Simulation summary

| formula | symmetry | case | functional | remark | result |
|---|---|---|---|---|---|
| the gas-phase ion-pair formation e⁻ + VOCl → VCl⁺ + O⁻ + e⁻ | - | - | B2GP-PLYP-D3(BJ)//ωB97X-D3(BJ) | not checked against measurements | reaction threshold energy from thermochemistry at 0 K 12.68 eV |
| wurtzite aluminum nitride | P63mc, No. 186 | arsenic incorporated on the aluminum sublattice (As_{Al}), charge +1, spin 1/2, about Cs symmetry, nucleus: As with 4 N at 1.92 to 2.04 Å, part of the defect, 2.04 Å from the atom with the most spin | r²SCAN on HSE06 geometries | this charge is never the stable one | spin-up minus spin-down electron count in the atom's Voronoi cell 0.209 electrons |
| Cl2 on an otherwise clean Al(111) surface | - | coverage 0.91 per nm², reacted: split into 2 × Cl (on Al), 1 Cl-Cl bond opened | r²SCAN+rVV10 | - | Δφ upon adsorption 0.86 eV |
| gas-phase dissociation BMe2(NEt2)⁺ → BMe2 + NEt2⁺ (rearranged) | - | - | ωB97M-V//ωB97X-D3(BJ) | not checked against measurements | energy of dissociation at 0 K 2.17 eV |
| amorphous multicomponent oxide with In, Ga and Zn cations in a mole ratio of 1:3:2 | - | Zn atom (with a share of the trapped electrons; neighbours O at 1.94 and 1.98 Å; nearest metal Ga at 2.43 Å; 1.22 Å from the defect) at an O vacancy holding one H (charge -1; as H on metal; the missing O was bonded to 2 Ga and 1 Zn; nearest metals Zn at 1.2 Å, Ga at 1.8 Å, Ga at 2.2 Å, Zn at 3.1 Å and Zn at 3.6 Å) | r²SCAN ΔSCF | not checked against measurements; a learned potential made the glass; metals trap two of the electrons, and in HSE06 such forms are almost never as stable as charge +1; includes a lasting rearrangement of the glass; without the cell's charged background, about 0.2 eV higher per unit of positive charge | XPS chemical shift ΔEb of the Zn 2p level relative to its mean in the defect-free film 0.38 eV |
| Ir(111)-(2×2) with 0.25 ML of O in fcc sites | - | C atom (bonded to H and 2 O) of intact adsorbed HCOOH, at a coverage of 0.98/nm² | r²SCAN+rVV10 | - | bond length d(C-H) 1.09 angstrom; minimum C–O bond length 1.23 angstrom; largest bond length d(C–O) 1.29 angstrom; z coordinate relative to the highest non-hydrogen atom of the slab without adsorbate 2.0 angstrom |
| diamond cubic Si | Fd-3m | interstitial Y, net spin 1 μB at charge +2 and 2 μB at charge +1 | DFT-HSE06 | the spin is unsure; such values missed their lab check | emission linewidth at 0 K for electron capture by the +2 charge state 0.09 eV; PL FWHM (0 K, hole capture, initial charge +1) 0.10 eV |
| InGaZnO4 (amorphous) | - | Ga atom (bonded to 4 O; 3.50 Å from the defect) at an O vacancy (charge 0; the missing O was bonded to 3 In and 1 Ga; nearest metals In at 1.5 Å, In at 2.1 Å, Ga at 2.5 Å, In at 2.8 Å and Ga at 3.5 Å) | LAK on r²SCAN geometries | such values missed their lab check; a learned potential made the glass | NQCC C_Q for Ga-71 -8.6 MHz |